Y4BiTe2S in Imma by r²SCAN (remark: doubtful: the cell and its end members may not have kept one structure) => Y4BiTe3–Y4BiS3 mixing energy (Cmmm endmembers as reference) 84.50 meV/atom
Y8Bi2Te3S3 in C2/m by optB88-vdW (remark: doubtful: it includes the strain energy of another functional's geometry) => Y4BiTe3–Y4BiS3 mixing energy (Cmmm endmembers as reference) 64.71 meV/atom
Y8Bi2TeS5 in Immm by WC (remark: doubtful: it includes the strain energy of another functional's geometry) => Y4BiTe3–Y4BiS3 mixing energy (Cmmm endmembers as reference) 75.96 meV/atom